Computed values

Q: What does DFT-HSE06 give for BaGe3Te4 (space group Pm, monoclinic)?
A: The ΔHf is -0.50 eV atom⁻¹.